Task: estimate the r2SCAN result for Ca4C3 (R-3).
Answer: average volume per atom 25.6 Å^3/atom

Q: What does r2SCAN+rVV10 give for Sn2GeAs4 (P-42m)?
A: The magnetization M is 0.00 μB per atom.